Simulation summary

SiC (space group P63mc), quadruple Shockley stacking fault (4,4) on (0001), 4H polytype, Zhdanov numbers counted towards the Si face by PBEsol on r2SCAN geometries => change in electron potential energy across the fault in the direction of the cation face -0.249 eV
cadmium sulfide (CdS) (space group P6<sub>3</sub>mc, no. 186), growth-type intrinsic stacking fault (I1) on (0001), under 2% tensile biaxial strain in the plane by HSE06 on r2SCAN geometries => change in electron potential energy across the fault in the direction of the cation face -0.066 eV